formula, symmetry, case, theory, remark, result
reaction Ir(acac)3* → Ir(CH3C(O)CHC(CH2)O)(acac)2* + H* on Al/Ir-terminated IrAl(110), -, acac: acetylacetonate, RPBE//rev-vdW-DF2, "the reactant is unbound in this method, so this means little", activation barrier relative to the adsorbed reactant 0.40 eV
HfZrO4 (HZO), Pc, "Ta incorporated on the Hf sublattice, polar orthorhombic phase, Hf and Zr in alternate (001) planes, charge +1, atom: O with 1 Ta at 1.93 Å, 1 Hf at 2.22 Å and 1 Zr at 2.27 Å, 1.9 Å from the defect", PBEsol ΔSCF on r2SCAN geometries, such values missed their lab check, O 1s core-level shift relative to the same site in the perfect crystal 0.54 eV; O 1s BE shift referenced to the mean over O sites in the pristine host 0.31 eV